First-principles data

PBEsol on HSE06 geometries gives Ba_Hf–S_O in m-HfO₂ (charge -1, spin 1/2, on the O site with 3 Hf at a mean 2.08 Å, about C1 symmetry, nucleus: Hf with 7 O at 2.05 to 2.24 Å and 1 S at 2.71 Å, 2.71 Å from the atom with the most spin) (remark: this charge is never the stable one; the isotropic part lacks core polarization) an A_iso(¹⁷⁷Hf) of -9.52 MHz and a ¹⁷⁷Hf anisotropic hyperfine parameter b (A∥ = a + 2b) of 0.25 MHz. HSE06 on r2SCAN+rVV10 geometries gives Sc-doped monoclinic HfO₂ (P21/c) with Sc on 12.5% of cation sites and charge-compensating vacancies on 3.12% of O sites (in-plane lattice fixed to the polar phase's (111) plane at +2% biaxial strain, most stable orientation of this phase, one Hf₂₈Sc₄O₆₂ special quasirandom structure) (remark: not checked against measurements) an E_HOMO − E_HOMO(polar Pca2_1 film), anion-aligned of -0.20 eV and a conduction band minimum relative to that of the polar Pca21 film (aligned at the anions) of -0.22 eV. HISS predicts that Al on Ga's site with added H near the interface of amorphous SiO2 on β-Ga2O3(-201) (2.5 Å on the β-Ga₂O₃ side of interface 1) (remark: one site in one model; includes a wider rearrangement of the stack; its depth differs with its charge; not checked against measurements) has a binding energy E_b referenced to an isolated H atom, positive for a bound state, with the defect charge unchanged at +2 of 3.51 eV and a binding energy (positive if bound) relative to a free H atom (Fermi level at the VBM of β-Ga2O3) of 5.58 eV. r2SCAN gives F on O's site in amorphous In-Ga-Zn oxide (In:Ga:Zn = 4:2:3) (at an O site originally bonded to In at 2.05 Å, In at 2.10 Å, In at 2.11 Å) (remark: a learned potential made the glass; not checked against measurements; one site in one model) a Fermi level, counted upwards from the conduction band minimum, at which the ion takes two electrons and parts into a neutral O vacancy and a distant ion (charge +1) of 0.70 eV. r2SCAN gives a Ga atom (bonded to 4 O; 3.62 Å from the defect) at interstitial H (charge -1; as H on metal; nearest metals Ga at 1.6 Å, Ga at 2.7 Å, Ga at 3.2 Å, Ga at 3.2 Å and Zn at 3.4 Å) in a-GaZnO (Ga:Zn = 5:1) (remark: not checked against measurements; a learned potential made the glass; usually not the lowest form at this charge; includes a lasting rearrangement of the glass; without the cell's charged background, about 0.2 eV higher per unit of positive charge; with the core hole its sign may differ) a Ga 1s XPS binding energy shift (initial-state approximation) referenced to the mean of all Ga sites in the defect-free film of 0.32 eV and an initial-state Ga 1s core-level binding energy shift relative to the same atom in the defect-free structure of -0.07 eV. rev-vdW-DF2 gives the reaction SiH₂I₂* → SiHI₂* + H* on Si-terminated Mo₃Si(110) precovered with 3.7 PF₃ per nm² (1.35 nm² of surface per periodic cell) (remark: not checked against measurements; the layer rearranges into a higher form than its reference, and a lower one may exist; an adsorbed state may be short-lived) a surface reaction energy ΔE, each adsorbate in its own cell of -0.33 eV. PBEsol gives the noncentrosymmetric orthorhombic Pca2₁ polymorph of ZrO₂ ((101)-oriented film under -1% epitaxial (biaxial) strain, coherent switching in which polar and spacer layers interchange) (remark: not checked against measurements) a ½ΔP on switching, c-axis component of 56.9 μC cm⁻². ωB97M-V//r2SCAN+rVV10 with a CCSD(T) cluster correction gives the ligand transfer F* + SnCl2 → Cl* + SnFCl, which hands Cl to a top Si atom (originally bonded to 3 O and 1 F) on α-cristobalite SiO2(101) with 4.9 F per nm² (1.63 nm² cell) (remark: r2SCAN+rVV10 missed its lab check on barriers; a lower path may exist) an activation energy from the adsorbed state of 1.37 eV, a TS energy relative to separated reactants of 0.86 eV, a reverse activation energy from the adsorbed products of 0.53 eV and a maximum energy climb along the path through desorption, from any state to a later one of 1.37 eV. HSE06 on r2SCAN+rVV10 geometries gives a one-layer CuBiP₂S₆ sheet adopting the CuInP₂S₆ structure (relaxed from a polar start, dipole pointing up) (remark: not checked against measurements) an out-of-plane 2D polarization (positive upward) of 2.51 pC/m and a change in electrostatic potential from the vacuum below to the vacuum above of 0.284 V. r2SCAN gives an O atom (bonded to 3 In; 3.22 Å from the defect) at interstitial H (charge -1; as a hydroxyl; nearest metals In at 2.6 Å, In at 2.7 Å, In at 2.7 Å, In at 2.8 Å and In at 2.9 Å) in glassy In₂O₃ (remark: such values missed their lab check; a learned potential made the glass; it may ionize in a larger cell; metals trap two of the electrons, and in HSE06 such forms are almost never as stable as charge +1; includes a lasting rearrangement of the glass) a ¹⁷O quadrupolar coupling constant C_Q of 3.46 MHz and an electric field gradient asymmetry parameter of 0.45. rev-vdW-DF2 gives an adlayer of iPr-amd on Al/Cu-terminated η2-CuAl(001) (axes b < c < a) (1.48 nm² cell, iPr-amd: N,N'-diisopropylacetamidinate) a WF at 0.7 per nm² of 3.31 eV, a mean Bader partial charge summed over each adsorbate, at 0.7 adsorbates per square nanometer of -1.00 e, a WF at 1.4 per nm² of 2.84 eV, a mean Bader partial charge summed over each adsorbate, at 1.4 adsorbates per square nanometer of -1.02 e, a WF at 2.0 per nm² of 2.52 eV and a mean Bader partial charge summed over each adsorbate, at 2.0 adsorbates per square nanometer of -1.03 e. HSE06 predicts that a single oxygen vacancy with an added NH unit near the amorphous SiO₂/amorphous InGaZnO₄ heterointerface (5.6 Å deep in a-SiO₂, measured from interface 1) (remark: one site in one model; a lower state of another sort isn't counted; not checked against measurements) has a free-radical NH binding energy (positive for binding), total charge +2 unchanged of 1.52 eV, an energy gain upon attaching a gas-phase NH radical (E_F − E_VBM = 0 in amorphous InGaZnO₄) of 1.52 eV, a binding energy E_B w.r.t. an isolated NH radical (E_F = (E_C + E_V)/2 in a-InGaZnO₄, positive means bound) of 2.00 eV and an energy needed to detach the bound NH as a free radical when the Fermi level lies at the conduction band minimum (CBM) of amorphous InGaZnO₄ of 4.60 eV. HSE06 ΔSCF on r2SCAN+rVV10 geometries predicts that an N atom (in a molecule with no bond to the surface; bonded to 2 C and Zr; accepting an H bond from N; one of 4 alike) of intact adsorbed Zr(NMe2)4 on β-Si₃N₄(0001) (6.0 NH₂/nm², 6.0 NH/nm²) (at a coverage of 0.67/nm²) (remark: not checked against measurements) has a N 1s BE shift vs. N bonded to 2 C and Zr in TDMAZ vapor of -0.68 eV. HSE06 on r2SCAN geometries gives a Zn atom (bonded to 6 O at 1.99 to 2.36 Å) in amorphous In-Ga-Zn oxide (In:Ga:Zn = 1:2:1) (defect-free, quenched sample 7) (remark: such values missed their lab check; a learned potential made the glass) a ⁶⁷Zn quadrupolar coupling constant C_Q of -22.0 MHz. r2SCAN gives a free-standing 1.05 nm thick (10-11) film of Re (P63/mmc) (10 atomic layers, both faces Re-terminated and cut 0.35 Å above the next layer) (remark: this method missed its lab check on elements' work functions) a work function Φ of 4.99 eV. LAK on r2SCAN geometries gives a Zn atom (neighbours O at 1.92, 2.07, 2.08 and 2.11 Å; nearest metal Zn at 2.86 Å; 4.23 Å from the defect) at an O vacancy holding one H (charge 0; as H on metal; the missing O was bonded to 2 Ga and 1 Zn; nearest metals Zn at 1.7 Å, Ga at 2.1 Å, Ga at 2.5 Å, Ga at 3.0 Å and Ga at 3.2 Å) in a-GaZnO (Ga:Zn = 2:1) (remark: a learned potential made the glass; it may ionize in a larger cell; this form is never the stable one in HSE06) a s-orbital spin population in the atom's PAW sphere of 0.001 electrons, a p-orbital spin population in the atom's PAW sphere of 0.000 electrons and a d contribution to the atomic spin moment inside the PAW sphere of 0.000 electrons.